Calculated properties

At the DFT (PBEsol) level, LaYCo₄Cu₄As₄ (Pm) shows a mean distance from the Cu site to its first shell of neighbours of 2.654 Å.